{"formula": "CH3CO + OH dissociation channel of the isolated AcOH molecule", "case": "parent molecule: acetic acid", "xc": "PBE0-D3(BJ)//ωB97X-D3(BJ)", "remark": "not checked against measurements", "bond dissociation energy at 0 K [eV]": 4.60}
{"formula": "the gas-phase ion-pair formation e⁻ + CuCl(PH3) → CuCl⁻ + PH3⁺ + e⁻", "xc": "ωB97M-V//ωB97X-D3(BJ)", "remark": "not checked against measurements", "thermochemical threshold energy at 0 K [eV]": 10.20}
{"formula": "NiAl", "sg": "Pm-3m", "case": "step along [010] on the Al-ended (100) surface, unreconstructed, one layer high, from the vicinal (301) surface with terraces 8.6 Å wide, second lowest-energy edge termination in PBEsol at midway chemical potentials, whose least coordinated atom is Al with 6 neighbours, with 0.5 more Al atoms per period than the crystal and its terraces would have", "xc": "DFT (PBEsol)", "remark": "may include a rearrangement that the flat terrace's cell can't make", "lowering of the step energy by relaxation (per period) [meV]": 106}
{"formula": "gaseous GaC3Cl2H9OSi in the saturated vapor over solid Ga2(OSiMe3)2Cl4", "case": "molecular crystal, space group P21/c, 2 formula units per primitive cell, hypothetical packing copied from the Al analogue", "xc": "r2SCAN+rVV10//rev-vdW-DF2", "remark": "the same calculation in rev-vdW-DF2 missed its lab check on differences between like compounds; melting and decomposition are ignored", "mole fraction (at the temperature where the vapor pressure is 1 Torr)": 5.1e-12}
{"formula": "180° wall between polar domains on the (10-10) plane of wurtzite Ga0.750Y0.250N", "case": "the zigzag inversion boundary IDB*, one random arrangement of 216 sites", "xc": "r2SCAN on r2SCAN+rVV10 geometries", "remark": "not checked against measurements", "wall energy [mJ/m²]": 161, "mean barrier for the wall to move one step, held flat [mJ/m²]": 378}
{"formula": "TiN(111), with a full layer of O in the places of the next N, and H on one O in three", "case": "etch step *Ti + *OH + HCl(g) → *Ti-Cl + H2O(g) (HCl turning OH into H2O), 0.93 nm² cell", "xc": "r2SCAN+rVV10", "remark": "not checked against measurements; a better way to the gas may need less; a lower path may exist; a surface atom is also pulled from its site", "overall barrier (largest rise from any state to a later one, desorption included) [eV]": 2.76}
{"formula": "aluminum-doped SiGe (F-43m) with a dopant concentration of 7.3×10²⁰ atoms/cm³ (3.12% of the silicon replaced)", "case": "ordered alloy, periodic array of neutral dopants, at the undoped r2SCAN lattice, no spin-orbit coupling", "xc": "DFT (r2SCAN)", "remark": "the same calculation in HSE06 missed its lab check", "optical effective mass (undoped host with as many holes in rigid bands) [m_e]": 0.317, "unscreened plasma energy (undoped host with as many holes in rigid bands) [eV]": 1.78}
{"formula": "amorphous oxide of In and Ga in the atomic ratio 1:1", "case": "Ga atom (with a share of the trapped electrons; neighbours O at 1.88, 1.88 and 1.88 Å; nearest metal In at 2.97 Å; 1.67 Å from the defect) at an O vacancy (charge 0; the missing O was bonded to 2 In and 1 Ga; nearest metals Ga at 1.7 Å, In at 1.9 Å, In at 2.0 Å, Ga at 3.7 Å and In at 3.7 Å)", "xc": "r2SCAN ΔSCF", "remark": "not checked against measurements; a learned potential made the glass; the structure isn't a minimum in HSE06", "core-level Ga 2p binding-energy shift (relative to its element's mean in the defect-free film) [eV]": -0.37}
{"formula": "Lu-doped tetragonal (P42/nmc) ZrO2 with Lu on 6.25% of cation sites and compensating vacancies on 1.56% of O sites", "case": "clamped to the polar phase's (001) plane at 0% biaxial strain, in its own lowest orientation, one quasi-random Zr30Lu2O63 cell", "xc": "DFT (PBEsol)", "remark": "not checked against measurements", "shortest edge of the pseudocubic cell [Å]": 5.061, "middle edge of the pseudocubic cell [Å]": 5.073, "longest edge of the pseudocubic cell [Å]": 5.261}
{"formula": "Si(111), with one H on each top Si atom", "case": "etch step (*Si)3SiH + H2O(g) → (*Si)2SiH(OH) + *SiH (H2O breaking the Si-Si back bond), 1.15 nm² cell", "xc": "HSE06-D3(BJ)//r2SCAN+rVV10", "remark": "not checked against measurements", "adsorption energy before reaction (negative if bound) [eV]": -0.11, "reaction energy (from the separated reactants to the product) [eV]": 0.23}
{"formula": "gas-phase dissociative electron attachment e⁻ + LaHEt2 → LaEt2⁻ (rearranged) + H", "xc": "CCSD(T)//ωB97X-D3(BJ)", "remark": "not checked against measurements", "thermochemical threshold energy at 0 K [eV]": 2.17}
{"formula": "4H-SiC", "sg": "P63mc", "case": "B on C's site next to F on C's site, 4H polytype, charge +1, spin 1/2, on the quasi-cubic site of C and the quasi-cubic site of C, about C1 symmetry, nucleus: Si with 3 C at 1.89 to 1.90 Å and 1 B at 1.96 Å, 6.32 Å from the atom with the most spin", "xc": "PBEsol on HSE06 geometries", "remark": "this charge is never the stable one; the isotropic part lacks core polarization", "isotropic ²⁹Si hyperfine coupling a [MHz]": -29.2, "axial ²⁹Si hyperfine coupling b (A∥ = a + 2b) [MHz]": -2.09}
{"formula": "substitutional N on the O site in amorphous In-Ga-O (In:Ga = 1:5)", "case": "at an O site originally bonded to Ga at 1.82 Å, Ga at 1.85 Å, In at 2.13 Å", "xc": "HSE06 (relaxed in HSE06)", "remark": "a learned potential made the glass; not checked against measurements, and a related check on crystals missed; one site in one model", "transition level below conduction band (+1/0) [eV]": 1.58, "transition level below conduction band (0/-1) [eV]": 1.10, "transition level above valence band (+1/-1) [eV]": 1.74, "transition level above valence band (+1/0) [eV]": 1.50, "transition level above valence band (0/-1) [eV]": 1.98}
{"formula": "dissociation of SiHN(C(CH3)(NCH3))(CH3)* into SiN(C(CH3)(NCH3))(CH3)* and H* on Cu(111)", "xc": "harmonic transition-state theory on optB88-vdW//rev-vdW-DF2", "remark": "the same calculation in rev-vdW-DF2 missed its lab check on barriers", "log10 of the forward rate constant in s⁻¹ (200 °C)": 8.3, "log10 of the forward rate constant in s⁻¹ (300 °C)": 9.1, "log10 of the forward rate constant in s⁻¹ (400 °C)": 9.7, "log10 of the backward rate constant in s⁻¹ (300 °C, per site at unit coverages)": 9.6}
{"formula": "the gas-phase reaction RhCp(CO)(NMe3) → RhCp(CO) + NMe3", "xc": "ωB97M-V//PBE0-D3(BJ)", "remark": "not checked against measurements; a ground state's spin is unsure", "bond dissociation enthalpy at 298 K [kJ/mol]": 140.3, "Gibbs energy of reaction at 298 K and 1 bar [kJ/mol]": 87, "Gibbs energy of reaction at 500 K and 1 bar [kJ/mol]": 49, "Gibbs energy of reaction at 700 K and 1 bar [kJ/mol]": 12}
{"formula": "the aqueous equilibrium [Co(C2H3O2)(H2O)5]⁺ ⇌ [Co(C2H3O2)(OH)(H2O)4] + H⁺", "case": "ligand, in any protonation state: acetate", "xc": "ωB97M-V/SMD//B3LYP-D4 with no outer waters and a literature proton hydration energy", "remark": "this method missed its lab check; the method's mean absolute error on like measurements is 4.1 log units", "pKa at 25 °C": 10.5, "standard Gibbs energy of reaction at 25 °C [kJ/mol]": 59.9}
{"formula": "gas-phase reaction SeO(OH)⁻ → SeO + OH⁻", "xc": "ωB97M-V//ωB97X-D3(BJ)", "remark": "not checked against measurements", "dissociation energy at 0 K [eV]": 2.30}
{"formula": "the gas-phase ion-pair formation e⁻ + IrBr(CO)2 → IrBr(CO)⁻ + CO⁺ + e⁻", "xc": "CCSD(T)//ωB97X-D3(BJ)", "remark": "not checked against measurements", "thermochemical threshold energy at 0 K [eV]": 13.14}
{"formula": "adsorbed SiCl2 on the Ni-terminated (100) surface of δ-Ni2Si (axis convention b < a < c)", "xc": "r2SCAN+rVV10//rev-vdW-DF2", "remark": "the same calculation in rev-vdW-DF2 missed its lab check", "adsorption energy (negative if bound) [eV]": -3.21, "formation energy (against HCl(g), SiH4(g) and H2(g)) [eV]": -3.12}
{"formula": "HfCl4 adsorbed on hydroxylated anatase TiO2(001), with 4.7 terminal OH per nm²", "case": "coverage 0.78 per nm², intact", "xc": "r2SCAN+rVV10", "remark": "the real surface's reconstruction is left out", "net Bader charge on the adsorbate [e]": -0.05, "vacuum level shift on adsorption [eV]": 0.17}
{"formula": "substitutional F at the W site 5.1 Å below the Si-terminated (112) surface of tetragonal WSi2", "case": "F relaxes off the site", "xc": "BEEF-vdW on rescaled rev-vdW-DF2 geometries", "remark": "the same calculation in rev-vdW-DF2 missed its lab check on pure metals", "substitution energy (F taken from gaseous HF minus ½ H2, W returned to solid W) [eV]": 3.98}
{"formula": "In2O3 (Ia-3) with Y on 3.12% of the In sites (9.5×10²⁰ cm⁻³)", "case": "periodic array of neutral dopants, site beside 6 O, at the undoped r2SCAN lattice, site symmetry 2", "xc": "DFT (r2SCAN)", "remark": "not checked against measurements; another form is close in energy, and other methods may prefer it", "mean nearest-neighbor distance of Y [Å]": 2.251, "shortest nearest-neighbor distance of Y [Å]": 2.199, "longest nearest-neighbor distance of Y [Å]": 2.304, "displacement of Y from the lattice site [Å]": 0.01, "mean nearest-neighbor distance of the replaced atom in the undoped host [Å]": 2.189, "mean linear lattice strain if the cell were freed [%]": 0.150}
{"formula": "reduced-density amorphous InGaZnO4 (ρ = 5.24 g cm⁻³)", "case": "O atom (bonded to 3 In; to 4 In without the defect; 2.93 Å from the defect) at an O vacancy holding one H (charge +1; as H on metal; the missing O was bonded to 2 In and 1 Ga; nearest metals Ga at 1.8 Å, In at 2.3 Å, In at 2.4 Å, Ga at 3.3 Å and In at 3.4 Å)", "xc": "DFT (r2SCAN)", "remark": "such values missed their lab check; a learned potential made the glass", "quadrupole coupling C_Q of ¹⁷O [MHz]": 4.02, "field-gradient asymmetry η": 0.59}
{"formula": "In-Ga-Zn oxide (amorphous, 2:1:1 metal atomic ratio)", "case": "Ga atom (bonded to 4 O; 2.81 Å from the defect) at interstitial H (charge +1; as a hydroxyl; nearest metals Ga at 2.3 Å, In at 2.4 Å, Ga at 2.5 Å, Ga at 2.8 Å and In at 3.0 Å)", "xc": "DFT (r2SCAN)", "remark": "not checked against measurements; a learned potential made the glass; without the cell's charged background, about 0.2 eV higher per unit of positive charge; with the core hole its sign may differ", "initial-state Ga 1s binding-energy shift (relative to its element's mean in the defect-free film) [eV]": 0.12, "initial-state Ga 1s binding-energy shift (relative to the same atom without the defect) [eV]": 0.20}